- Gd1 Ni1 P1 in P63/mmc: DFT (r2SCAN) (remark: metallic, and in good metals electrons carry most of the heat) Pugh ratio (K/G) 1.96, longitudinal sound velocity 5.21 km/s, transverse acoustic velocity 2.87 km/s, mean acoustic wave velocity 3.20 km/s, Debye characteristic temperature 369 K, minimum lattice contribution to the thermal conductivity 0.91 W/m·K
- Al3 Au1 Y4 in P4/mmm: DFT (r2SCAN) shortest Y–Au distance 3.10 Å, shortest Y–Al distance 3.11 Å
- Co2 Mg1 Ti2 in P4/mbm: DFT (r2SCAN) Ti 3d partial density of states at the Fermi level per eV per Ti atom 0.75, Co 3d partial density of states at the Fermi level per eV per Co atom 0.47
- Cl8 Cs1 H2 V1 in C2/m: r2SCAN+rVV10 volume per atom 25 Å³/atom